DFT-HSE06 gives zinc on the nickel site in Ni3Si (Pm-3m) (1-in-24 replacement) a N(E) within ~0.4 eV of EF of 0.228 states/eV per atom.
DFT-r2SCAN predicts that tin on the gallium site (10-fold site) in Sr2Ga3 (Fdd2) (1-in-18 replacement) has an a-axis lattice constant of 10.59 Å, a b lattice parameter of 15.78 Å, a cell length c of 6.358 Å, an average nearest-neighbor distance at the 10-coordinate dopant site of 3.223 Å and a change in cell volume per atom of 1.322 %.